Formula  Space group  System  Theory  Remark  Result
baddeleyite-type HfO2  -  fluorine-vacancy pair (F_O–V_O), at O sites with 3 Hf neighbors (average 2.08 Å) and 3 Hf neighbors (average 2.08 Å), spin moment 1 μB in the +2 charge state and 0 μB in the +1 charge state, with the +1 charge state in a metastable structure  DD-r2SCAN  the pair isn't bound at some charges; such values missed their lab check  Franck–Condon relaxation energy in charge state +2 after a vertical transition from charge state +1 1.12 eV; Huang–Rhys factor S for relaxation in charge state +2 from the geometry of charge state +1 37; ħΩ (charge +2, +2/+1 configuration coordinate) 25 meV; Franck–Condon relaxation energy in charge state +1 after a vertical transition from charge state +2 1.05 eV; Huang–Rhys factor S for relaxation in charge state +1 from the geometry of charge state +2 35; ħΩ (charge +1, +2/+1 configuration coordinate) 24 meV
beta-Si3N4  P63/m  interstitial Ir, net spin 0 μB at charge +3 and 1 μB at charge +2  HISS  such values missed their lab check  Franck–Condon relaxation energy in charge state +3 after a vertical transition from charge state +2 1.26 eV; Huang–Rhys factor S for relaxation in charge state +3 from the geometry of charge state +2 20; ħΩ (charge +3, +3/+2 configuration coordinate) 57 meV; Franck–Condon relaxation energy in charge state +2 after a vertical transition from charge state +3 1.24 eV; Huang–Rhys factor S for relaxation in charge state +2 from the geometry of charge state +3 23; ħΩ (charge +2, +3/+2 configuration coordinate) 48 meV